DFT results

| compound | space group | system | theory | result |
|---|---|---|---|---|
| In2SbAs | No. 123 | 3 + 3 superlattice | MACE-MPA-0 (machine-learned potential) | Hill-averaged shear modulus G_H 20.74 GPa; Young's modulus E in the Hill approximation 54.86 GPa; ν_VRH 0.323; speed of sound (longitudinal, polycrystalline) 3.418 km s⁻¹; transverse sound velocity v_t of the polycrystalline aggregate 1.750 km s⁻¹; Debye characteristic temperature from elastic data 196.7 K |
| Ni2GaSnAl | No. 13 | 2 + 2 superlattice | PET-OMat-S (machine-learned potential) | Hill-averaged shear modulus G_H 53.83 GPa; Young's modulus E in the Hill approximation 139.3 GPa; ν_VRH 0.294; speed of sound (longitudinal, polycrystalline) 5.072 km s⁻¹; transverse sound velocity v_t of the polycrystalline aggregate 2.740 km s⁻¹; Debye characteristic temperature from elastic data 365.8 K |
| Hf2TaNbCr8 | No. 115 | 1 + 1 superlattice | hybrid DFT (HSE06) | near-Fermi-level density of states (DOS, window half-width ≈ 0.4 eV) 0.406 states/eV per atom |
| Ir2SnGe | No. 57 | 2 + 2 superlattice | DFT (r2SCAN) | E_form -0.32 eV atom⁻¹ |
| zirconium germanate | No. 141 | - | DFT (PBEsol) | reciprocal of the direction-averaged inverse hole effective mass 2.347 m₀; Hill-averaged shear modulus G_H 84.72 GPa; Young's modulus E in the Hill approximation 223.4 GPa; elastic constant C11 356.2 GPa; elastic constant C12 79.51 GPa; elastic constant C13 141.4 GPa |
| VPdPt | No. 47 | 1 + 1 superlattice | hybrid DFT (HSE06) | near-Fermi-level density of states (DOS, window half-width ≈ 0.4 eV) 0.550 states/eV per atom; Hill-averaged shear modulus G_H 98.37 GPa; Young's modulus E in the Hill approximation 260.7 GPa; ν_VRH 0.325; speed of sound (longitudinal, polycrystalline) 5.234 km s⁻¹; transverse sound velocity v_t of the polycrystalline aggregate 2.665 km s⁻¹ |
| HfCu | P4/nmm | - | rSCAN | cell volume per atom 16.6 A^3/atom |
| CsScO2 | No. 166 | - | PBEsol+U | average electron effective mass 0.43 m₀ |
| Rb2AgAuC4 | P-4m2 | 2 + 2 superlattice | hybrid DFT (HSE06) | crystal density 3.855 g cm⁻³; mean distance to the closest neighbouring atom 1.963 Å; lattice constant a 5.222 Å; unit-cell edge length c 16.55 Å; average distance from Au to its 2 nearest neighbors 1.992 Å; average distance from Ag to its 2 nearest neighbors 1.994 Å |
| Sr2MgZnP2F2 | P-4m2 | 1 + 1 superlattice | PET-MAD-S 1.6+D3(BJ) (machine-learned potential) | Hill-averaged shear modulus G_H 38.36 GPa; Young's modulus E in the Hill approximation 95.79 GPa; highest phonon frequency at q = 0 for the cell used in the calculation 388.8 cm-1; ν_VRH 0.249; speed of sound (longitudinal, polycrystalline) 5.296 km s⁻¹; transverse sound velocity v_t of the polycrystalline aggregate 3.063 km s⁻¹ |
| Co4Ag2AlSn | P4/mmm | 1 + 1 superlattice | DFT (PBEsol) | cell volume per atom 13.3 A^3/atom |
| YCu3AsP | No. 156 | 1 + 1 superlattice | DFT (r2SCAN) | E_form -0.61 eV atom⁻¹ |